Simulation summary

[HSE] 3C-silicon carbide (F4̄3m, no. 216), vacancy–vacancy complex (V(C)–V(Si)), 3C polytype, charge -1, spin 1/2, about Cs symmetry, nucleus: C with 3 Si at 1.79 to 1.80 Å, 3.3 Å from the atom with the most spin, mean of 2 alike: ¹³C hyperfine tensor eigenvalue with the smallest absolute value = 22.3 MHz, middle principal component of the carbon-13 HFC tensor (ordered by magnitude) = 22.6 MHz, largest-magnitude principal component of the carbon-13 HFC tensor = 43.1 MHz, core contribution to A_iso(¹³C) = -7.36 MHz
[HSE] cubic diamond (carbon), chlorine on a lattice site (Cl(C)), charge -2, spin 1/2, about Cs symmetry, nucleus: C with 4 C at 1.53 to 1.59 Å, 4.56 Å from the atom with the most spin: ¹³C hyperfine tensor eigenvalue with the smallest absolute value = 24.6 MHz, middle principal component of the carbon-13 HFC tensor (ordered by magnitude) = 24.8 MHz, largest-magnitude principal component of the carbon-13 HFC tensor = 26.1 MHz, core contribution to A_iso(¹³C) = 0.44 MHz